Simulation summary

* ordered W0.5Mo0.5 in Cmmm, (100) plane strained biaxially by +1%: PBEsol density of states at the Fermi level 0.522 states/eV per atom, mean Fermi velocity 7.989 10⁵ m/s, energy relative to the unstrained cell 5.265 meV/atom, mean in-plane stress, positive in tension 5.668 GPa
* ordered Ta0.25Nb0.75O2 in Pmmm, +2% biaxial strain in (010), no Poisson relaxation: SevenNet-0 (machine-learned potential) energy relative to the unstrained cell 14.92 meV/atom, mean in-plane stress, positive in tension 9.334 GPa
* MoSeTe, two-dimensional crystal, biaxially strained in plane by +4.8%: LDA lowest optical phonon at the zone centre (negative if imaginary) 132.5 cm⁻¹
* Zn2PBr, two-dimensional crystal, uniaxial strain of +1.5% parallel to the shortest primitive vector, no Poisson relaxation: r2SCAN+D3(BJ) calculated smallest direct gap 0.644 eV
* MgSnO3 (magnesium metastannate) in C2/m: PBEsol calculated band gap 1.6 eV; vs experimental value: MgSnO3 (phase not stated): optical gap 3.38 eV (film, direct allowed, spray-deposited from 1:1 Mg:Sn solution, annealed at 500 C, Tauc plot)
* Tl2Al2SSe3 in P3m1, uniaxially strained by -0.8% along [1-100]: PET-OMat-S+D3(BJ) (machine-learned potential) volume 26 Å³ per atom
* HgAlO2 in R-3m, at 2 GPa: PBEsol density of states within about 0.2 eV of the Fermi level 0.363 states/eV per atom, mean Fermi velocity 3.717 10⁵ m/s
* ordered Ge0.5Si2.5N4 in Pm, (001) plane strained biaxially by -1.2%: GFN1-xTB (tight binding) volume 11 Å³ per atom